LaPtGe3(100) in I4mm, #107, 4.5 Å thin film
functional: DFT-r2SCAN
WF: 4.3 eV

CaMg4Pd2 in P4_2/mnm, #136, Al-for-Mg substitution (Al_Mg), 1 out of 16
functional: optB88-vdW
near-Fermi-level density of states (DOS, window half-width ≈ 0.4 eV): 0.409 states/eV per atom

W5Ag3(100) in Immm, #71, 8.3 Å thin film
functional: DFT (LDA)
WF: 4.5 eV

Nb2PtSi2 in P4/mbm, #127, neutral vacancy on the Si sublattice (V_Si), 30-site supercell, all Δμ = 0 relative to the elemental phases
functional: DFT-HSE06
remark: doubtful: it includes the strain energy of another functional's geometry
defect formation energy: 2.0 eV

Y3Ge2Si2(001) in C2/m, #12, 13.4 Å thin film
functional: DFT-PBEsol
WF: 3.1 eV

WCuAl in P3_112, #151
functional: EAM (force field)
Hill-averaged shear modulus GH: 31.23 GPa
E_Hill: 86.39 GPa
C11: 175.8 GPa
C12: 96.40 GPa
C13: 84.78 GPa
C33: 230.1 GPa

shandite-type Co3Sn2Se2, neutral vacancy on the Co sublattice (V_Co), 28-atom supercell
functional: DFT (LDA)
remark: doubtful
net magnetic moment of the simulation cell (spin only): 0.006 Bohr magnetons

La14InSn in P4/mmm, #123, neutral vacancy on the La sublattice (V_La) (site 1 of 5), 32-site supercell, all Δμ = 0 relative to the elemental phases
functional: PET-MAD-S 1.6 (machine-learned potential)
defect formation energy: 1.1 eV

Mg2TiRh4In in P4/mmm, #123
functional: DFT-HSE06
near-Fermi-level density of states (DOS, window half-width ≈ 0.4 eV): 0.207 states/eV per atom

Hf4GeSi in P4/mcc
functional: DFT-PBEsol
C44: 121.5 GPa
Hill-averaged Poisson ratio: 0.217
vL (polycrystal): 4.792 km s⁻¹
polycrystalline shear wave velocity: 2.880 km s⁻¹
Debye temperature ΘD from the average sound velocity: 358.7 K

CsMnBiCl6 in P312, #149
functional: DFT-PBEsol
C44: 5.87 GPa
maximum spin magnetic moment on a single atom: 4.437 Bohr magnetons
Hill-averaged Poisson ratio: 0.343
vL (polycrystal): 2.578 km s⁻¹
polycrystalline shear wave velocity: 1.259 km s⁻¹
Debye temperature ΘD from the average sound velocity: 130.0 K

K2MnH6 in Fm-3m, #225, Al-for-Mn substitution (Al_Mn), 1 out of 4
functional: DFT-r2SCAN
unit-cell parameter a: 8.115 Å
average nearest-neighbor distance at the 6-coordinate dopant site: 1.733 Å
per-atom volume change ΔV/V0: -0.870 %

Y3GaS6 in Cmc2_1, #36, Zn-for-Ga substitution (Zn_Ga), 1 out of 4
functional: DFT-r2SCAN
substitution energy: 1.4 eV

FeCoPdNi(110) in P4mm, #99, 3.6 Å thin film
functional: DFT-HSE06
remark: doubtful
WF: 4.4 eV

GdCuO3(100) in Pnma, #62, 6.2 Å thin film
functional: HISS
electron affinity (EA): 5.2 eV

Ca3Zn2Ga9 in C2/m
functional: DFT-PBEsol
near-Fermi-level density of states (DOS, window half-width ≈ 0.4 eV): 0.333 states/eV per atom

RuRhAl12 in Amm2, #38, neutral Rh antisite on the Al site (Rh_Al) (next to 10 Al and 1 Ru), 28-site supercell, all Δμ = 0 relative to the elemental phases
functional: DFT-HSE06
remark: doubtful: it includes the strain energy of another functional's geometry
defect formation energy: -2.7 eV

MgHg2Hf3Ti3Ag3 in Cmm2, #35
functional: DFT-r2SCAN
near-Fermi-level density of states (DOS, window half-width ≈ 0.4 eV): 0.566 states/eV per atom
Hill-averaged shear modulus GH: 46.18 GPa
E_Hill: 120.7 GPa
Γ-point frequency of the computational cell's topmost phonon branch: 254.7 cm⁻¹
MgHfTiAg–HgHfTiAg mixing energy (P4mm endmembers as reference): -21.54 meV atom⁻¹
Hill-averaged Poisson ratio: 0.306

L21 NbRu2Al, Cd-for-Ru substitution (Cd_Ru), 1 out of 16
functional: N12
near-Fermi-level density of states (DOS, window half-width ≈ 0.4 eV): 0.223 states/eV per atom

VCr(010) in Cmmm, #65, 6.2 Å thin film
functional: DFT-PBEsol
specific surface energy: 3.2 J m-2

YPdZnGe2 in I-4m2, #119, Sb-for-Ge substitution (Sb_Ge), 1 out of 10
functional: optB88-vdW
near-Fermi-level density of states (DOS, window half-width ≈ 0.4 eV): 0.249 states/eV per atom

MgVO3 in Cmcm, Mo substituting for Mg, 25% Mo
functional: DFT-PBEsol
remark: doubtful: the cell isn't fully relaxed
net magnetic moment of the simulation cell (spin only): 6.297 Bohr magnetons
maximum spin magnetic moment on a single atom: 1.735 Bohr magnetons

HfNbSn2S8 in P3m1, Br substituting for S (site 7 of 8), 1 in 24
functional: MACE-MPA-0 (machine-learned potential)
remark: doubtful: it includes the strain energy of another functional's geometry
substitution energy: 0.0 eV

FeCo4Cu3 in Pmmm, #47
functional: DFT-PBEsol
net magnetization: 1.1 μB/atom